Simulation summary

| formula | symmetry | case | theory | result |
|---|---|---|---|---|
| Bi$_{4}$Zr$_{3}$Hf | Pmmn, #59 | hafnium-site tantalum, 1 of 4 replaced | GGA-PBEsol | D(E) averaged from about 0.4 eV below to about 0.4 eV above E$_{F}$ 0.606 states/eV per atom |
| Mo$_{8}$Ta | I4/mmm, #139 | - | GGA-PBEsol | D(E) averaged from about 0.4 eV below to about 0.4 eV above E$_{F}$ 0.590 states/eV per atom |
| Al$_{3}$TiHf$_{12}$ | P4/mmm, #123 | neutral argon interstitial, 32 atoms per supercell | r²SCAN+SOC | D(E) averaged from about 0.4 eV below to about 0.4 eV above E$_{F}$ 0.895 states/eV per atom |
| SrNi4O8 | R-3m | - | vdW-DF-cx | D(E) averaged from about 0.4 eV below to about 0.4 eV above E$_{F}$ 0.651 states/eV per atom; spin polarisation of the electronic states near the Fermi level 47.69 %; largest local spin magnetic moment μ$_{spin}$ 0.924 Bohr magnetons |